DFT results

Within harmonic transition-state theory on rev-vdW-DF2, H scission step AlH2(N(CH3)3)* → AlH(N(CH3)3)* + H* on the Al/Sc termination of Al3Sc(111) (remark: this method missed its lab check on barriers) is found to have a log₁₀ of the forward rate constant k_f (s⁻¹) at 200 °C of 9.3, a log₁₀ of the forward rate constant k_f (s⁻¹) at 300 °C of 10.0, a log₁₀ of the forward rate constant k_f (s⁻¹) at 400 °C of 10.4 and a lg(k_rev/s⁻¹) at 300 °C, site-normalised, unit coverages of 9.7.
Within harmonic transition-state theory on RPBE//rev-vdW-DF2, the reaction MoCp(CO)2(NO)* + O* → Mo(CO)2(NO)* + cyclo[CH(O)CHCHCHCH]* on Mo(321) (remark: only an estimate, as no saddle converged) is found to have a log10 k_fwd (s⁻¹ per site, unit coverages) at 200 °C of -44.5, a log10 k_fwd (s⁻¹ per site, unit coverages) at 300 °C of -34.0, a log10 k_fwd (s⁻¹ per site, unit coverages) at 400 °C of -26.6 and a lg(k_rev/s⁻¹) at 300 °C, site-normalised, unit coverages of -23.4.
ZrCp(NMe2)3 adsorbed on Si(100)-(2×1), with one H on each dimer atom (adsorbed without dissociation, 0.85/nm²) was studied in rev-vdW-DF2//r2SCAN+rVV10 (remark: not checked against measurements), where its binding energy to the surface (negative if bound) equals -0.64 eV.
Within rev-vdW-DF2, C-substituted CoSi2(111) (Si-terminated, one Si → C, site depth 6.1 Å) (remark: a whole plane shifted sideways, so it may depend on the slab's size) is found to have a signed vertical distance of C above the clean slab's top atoms of -6.30 Å, a Δr(C) relative to the lattice site of 0.48 Å, a distance between C and the closest Co atom of 1.98 Å, a distance between C and the closest Si atom of 2.22 Å, a C Bader charge of -0.96 e and a largest host-lattice atomic displacement u_max of 0.71 Å.
the gas-phase dissociative ionization e⁻ + SiH2(NHtBu)2 → SiH(NHtBu)2⁺ + H + 2 e⁻ was studied in B2GP-PLYP-D3(BJ)//ωB97X-D3(BJ) (remark: not checked against measurements), where its thermochemical reaction threshold ΔE(0 K) equals 9.00 eV.
Li replacing Zr in baddeleyite (ZrO2) (net magnetization 1 μB (q = -2), 0 μB (q = -3)) was studied in HISS (remark: one charge is never the lowest (negative U); such values missed their lab check), where its PL band width W(0 K) for electron capture by the -2 state equals 0.66 eV.
Within scalar-relativistic ωB97M-V, an isolated pair of neutral K and Ni atoms (lowest electronic state found, head-on collision, by centre-of-mass energy) (remark: not checked against measurements) is found to have a minimum interatomic separation R_min in a collision at 1000 eV of 0.502 Å and a minimum interatomic separation R_min in a collision at 3000 eV of 0.3348 Å.
Within BEEF-vdW on rev-vdW-DF2 geometries, an ordered monolayer of the thiol C8H18S (R-SH → RS* + H*, R = octyl, H* on a surface anion) on α-Al2O3 (surface orientation (0001), no adsorbates) (packing density 5.11 molecules/nm², 1 per supercell) (remark: this kind of calculation missed its lab check; such changes were mostly too negative) is found to have a work function shift ΔΦ on coating (vacuum-level step, excluding band bending) of 0.84 eV.
The reaction [CH3S]* + Mo(CO)6 → [CH3S]Mo(CO)5* + CO at a full inhibitor layer of methanethiol (bound by MeSH → CH3S* + ½ H2; 8.1 per nm²) on clean W(110) (cell footprint 1.48 nm², gas pressure set to 10 Pa) was studied in transition-state theory on optB88-vdW//r2SCAN+rVV10 (remark: not checked against measurements; a higher saddle may lie on the way; a product has no bond to the surface, and might desorb; from a constrained structure, not a true saddle; with estimated vibrations), where its log10(k_−1/s⁻¹) for the reverse step at 250 °C equals -1.7.
Ni replacing Si in β-SiC (lowest-energy structure taken separately for each charge) was studied in HSE (remark: not checked against measurements), where its lowest of the three principal elastic dipole components, charge +1, Fermi level pinned to the VBM (positive = lattice dilation) equals -1.8 eV, its middle eigenvalue of the elastic dipole tensor, charge state +1, E_F at the valence band maximum (positive for lattice expansion) equals -1.8 eV and its largest principal value of the elastic dipole tensor in charge state +1 with the Fermi level at the VBM (positive for lattice expansion) equals 6.3 eV.
Within transition-state theory on ωB97M-V//r2SCAN+rVV10, Hf(NO3)4 adsorbed on a-Si3N4 slab terminated by NH2 (4.3 nm⁻²) and NH (4.3 nm⁻²) (cell footprint 1.16 nm², gas pressure set to 10 Pa) (remark: not checked against measurements; one patch of a glass that a learned potential made; the slab has a lower form) is found to have a lg θ_eq for molecular adsorption at 250 °C, with no reactions considered of 0.0.
O_i in an m-HfO2(001) stack with TaC(001) electrodes on both sides (at interface 1, 2.6 Å away from the last atomic plane of the electrode, 7.5×10¹³ cm⁻²) was studied in GGA-PBEsol (remark: one site in one model; the defect moves or rebonds away from this site; includes a wider rearrangement of the stack; only its sign was checked against measurements), where its electron injection barrier shift (positive = EWF increase) equals 0.29 eV.
Within ωB97M-V//ωB97X-D3(BJ), the gas-phase dissociation i-Si4H10 → Si(SiH3)3 + H (remark: not checked against measurements) is found to have a 0 K bond dissociation energy of 3.60 eV.
the reaction Ta(CH3)Cl2* → TaCl2* + CH3* on Al-terminated Al3Ta(110) was studied in RPBE//rev-vdW-DF2 (remark: this method puts whole depositions too far uphill), where its ΔE_r (each adsorbed species calculated separately) equals -0.09 eV.
An interstitial Si atom in CuAu-ordered AlGaAs2 (atomically ordered alloy) was studied in r²SCAN (remark: the guest may have taken a host atom's site), where its net atomic charge of Si from Bader analysis, defect charge state +4 equals 1.19 e.
Within r2SCAN-D4//ωB97X-D3(BJ), the gas-phase dissociative electron attachment e⁻ + Ir(C4H6) → Ir⁻ + 1,3-C4H6 (ligand: butadiene) (remark: not checked against measurements) is found to have a thermochemical reaction threshold ΔE(0 K) of 0.93 eV.
Within rev-vdW-DF2, atomic H on the Si-terminated tetragonal WSi2(112) surface (least tightly bound of 8 adsorbed H per cell (9.7 per nm²), on its energetically most favorable site, with the others kept on the surface) is found to have a H local vibrational mode (LVM) frequency, lowest of three, host frozen of 452 cm-1, a H local vibrational mode (LVM) frequency, middle of three, host frozen of 567 cm-1 and a frozen-host frequency of the hardest of the three vibrational modes of the hydrogen atom of 1840 cm-1.
InMg (P4/mmm) was studied in RPBE + Boltzmann transport (remark: the same calculation in r2SCAN missed its lab check), where its electron-phonon resistivity at 295 K along [100] equals 5.70 μΩ·cm, its electron-phonon resistivity at 295 K along [001] equals 7.12 μΩ·cm and its directionally averaged electron-phonon resistivity at 295 K equals 6.11 μΩ·cm.
Within r2SCAN+rVV10, the tetragonal P42/nmc phase of HfO2 with 3.12% of the O sublattice left vacant without charge compensation (lattice-matched to the (111) plane of the polar phase at -2% biaxial strain, in its own lowest-energy orientation, Hf32O62 supercell) (remark: this method missed its lab check; the tetragonal cell is distorted, and is tetragonal only on average) is found to have a relative energy (polar Pca2_1 film = 0) of 36.2 meV per formula unit.
Within r2SCAN+rVV10 on rescaled r2SCAN geometries, an interstitial Br atom in Al2Cu (I4/mcm) (minimum-energy Br site, neighbors: 4 Al and 4 Cu, Al dislodged from host lattice sites, HBr precursor giving off H2) (remark: not checked against measurements; the small cell strains the interstitial, raising its energy) is found to have a solution energy without ZPE correction of 2.96 eV and an E_sol incl. r2SCAN ZPE of 2.96 eV.
An In atom (bonded to 6 O at 2.08 to 2.43 Å) in amorphous In-Ga-Zn-O (In:Ga:Zn = 3:1:2) (pristine structure from quench run 7) was studied in r²SCAN (remark: such values missed their lab check, which had only other elements; a learned potential made the glass), where its nuclear quadrupole interaction constant C_Q(¹¹⁵In) equals 250 MHz and its η (EFG) equals 0.65.
Li_i in a-SiN:H ([H] = 20 at.%) (charge state 0, averaged over cells) was studied in DD-PBE0 on r2SCAN geometries (remark: not checked against measurements; the glass is a bond-switching model; charge or spin leaves the guest in some cells; the guest binds to a flaw of the glass in some cells), where its activation barrier for moving 10 Å from the ground-state site equals 1.17 eV.
Within r²SCAN, N_O in amorphous Ga-Zn oxide (Ga:Zn = 5:1) (O site, originally CN = 3 with r(O–Ga) = 1.85, 1.85, 1.89 Å) (remark: a learned potential made the glass; not checked against measurements, and a related check on crystals missed; one site in one model) is found to have an energy of the oxygen vacancy filling reaction with half a molecule of N2 (defect charge 0 unfilled and -1 filled, Fermi level at the conduction band minimum, negative if favoured) of -0.79 eV and an energy of the oxygen vacancy filling reaction with half a molecule of N2 (defect charge +2 unfilled and -1 filled, Fermi level at the conduction band minimum, negative if favoured) of -0.65 eV.
NH3(ads) → NH2(ads) + H(ads) on Si-terminated tetragonal MoSi2(112) was studied in harmonic transition-state theory on rev-vdW-DF2 (remark: this method missed its lab check on barriers), where its log₁₀ of the forward rate constant k_f (s⁻¹) at 200 °C equals 5.0, its log₁₀ of the forward rate constant k_f (s⁻¹) at 300 °C equals 6.3, its log₁₀ of the forward rate constant k_f (s⁻¹) at 400 °C equals 7.2, its lg(k_rev/s⁻¹) at 300 °C, site-normalised, unit coverages equals -0.1 and its log10 of the reaction probability per gas-surface collision at 300 °C equals -1.7.